DFT results

With DFT (PBEsol), we obtain for the (110) surface plane of Heusler MnAu₂Al (4.4 Å thick film) a density of electronic states g(E) within roughly 0.2 eV on either side of the Fermi level of 0.477 states/eV per atom, a spin polarisation near the Fermi level of -15.58 % and a highest spin magnetic moment among all atomic sites of 3.952 Bohr magnetons. Calculations on the (001) surface of B20 PtAl in P213 (4.9 Å film) with DFT-LDA yield a density of electronic states g(E) within roughly 0.2 eV on either side of the Fermi level of 0.532 states/eV per atom. With DFT-LDA, we obtain for a two-dimensional crystal of MoSeTe in Pmn2₁ (1-layer) a density of electronic states g(E) within roughly 0.2 eV on either side of the Fermi level of 0.237 states/eV per atom. With rVV10, we obtain for the (001) surface plane of α-molybdenum disilicide in I4/mmm (11.7 Å thick film) a density of electronic states g(E) within roughly 0.2 eV on either side of the Fermi level of 0.334 states/eV per atom.